Simulation summary

Crystal  Symmetry  Functional  Bader partial charge averaged over Ti sites [e]  Bader partial charge averaged over V sites [e]  Bader partial charge averaged over Pt sites [e]
Ti$_5$VPt$_2$  P-4m2  DFT-r2SCAN  1.00  0.39  -2.69